{"formula": "free-standing (101) slab of monoclinic (P21/c) Hf0.5Zr0.5O2 with 8 cation layers", "case": "Hf planes alternating with Zr planes, H2O coverage: 2 per 41 Å² cell on each face", "xc": "r²SCAN on r²SCAN+rVV10 geometries", "remark": "not checked against measurements", "relative energy ΔE taking the bulk m-phase (P21/c) and isolated H2O at 0 K as zero [meV per cation]": 103.8}
{"formula": "gallium(III) phosphide", "sg": "F-43m, No. 216", "case": "Mg_Ga substitutional defect at a 30° Shockley partial with P core, Burgers vector 1/6⟨112⟩, line along ⟨110⟩, glide plane (111), core structure: glide set, with its core atoms paired along the line, one defect per 15.4 Å of line", "xc": "r²SCAN", "shortest bond length of Mg at the dislocation core in the -1 charge state [Å]": 2.48, "q_Löwdin(Mg) at the dislocation core, defect charge q = -1 [e]": 1.45, "distance from the dislocation core center to the most stable site, q = -1 [Å]": 1.8, "percentage excess in Voronoi volume, in the pristine core, at its preferred site in charge state -1 [%]": 9.5}